{"compound": "monoclinic Ag5 Ba2 Pm1 S6", "space_group": "C2/m, no. 12", "method": "r2SCAN", "volume [Å³ per atom]": 23.6}
{"compound": "monoclinic Ag1 Na3 S6 U2", "space_group": "C2/m, no. 12", "method": "r2SCAN", "band centre from the Fermi level (filled shells, S 3p) [eV]": -3.31}